Computed values

Y₂B₃C [Imm2, orthorhombic] was studied in MACE-MPA-0 (machine-learned potential) (remark: doubtful: the cell and its end members may not have kept one structure), where its energy of mixing from YB2 and YC2 in the P6/mmm structure equals -69.84 meV/atom.